{"formula": "WZrO4F2", "sg": "Pmmm", "xc": "RPBE", "ΔEf [eV/atom]": -2.65}
{"formula": "Ca2ZrTiO6", "sg": "P4/mmm", "xc": "AM05", "remark": "doubtful: it includes the strain energy of another functional's geometry", "ΔEf [eV/atom]": -3.20}
{"formula": "cesium dihydrogen arsenate (CsH2AsO4)", "sg": "P21", "xc": "DFT (PBE)", "ΔEf [eV/atom]": -1.38}
{"formula": "AlGaInLuO6", "sg": "Cm", "xc": "DFT (PBE)", "ΔEf [eV/atom]": -2.42}
{"formula": "MoTi2Se6", "sg": "C2/m", "xc": "rev-vdW-DF2", "remark": "doubtful: it includes the strain energy of another functional's geometry", "ΔEf [eV/atom]": -0.89}
{"formula": "B6N5P", "sg": "Cm", "xc": "DFT-LDA", "remark": "doubtful: it includes the strain energy of another functional's geometry", "ΔEf [eV/atom]": -1.02}
{"formula": "InLiP2O6", "sg": "C2", "xc": "MACE-MPA-0+D3(BJ) (machine-learned potential)", "ΔEf [eV/atom]": -2.01}
{"formula": "WSeTe", "sg": "Pm", "xc": "rSCAN", "remark": "doubtful: it includes the strain energy of another functional's geometry", "ΔEf [eV/atom]": -0.29}